HSE06 predicts that InZn2 in I4/mmm has an average DOS within approximately ±0.2 eV of the Fermi level of 0.266 states/eV per atom.
rev-vdW-DF2 predicts that B82-Zr2Al has an average DOS within approximately ±0.2 eV of the Fermi level of 0.935 states/eV per atom.